Calculated properties

Q: What does r²SCAN give for the lanthanum platinum silicide La3Pt5Si (space group P-62m, No. 189)?
A: The mismatch between the filled Pt d states and copper's is 0.24 eV.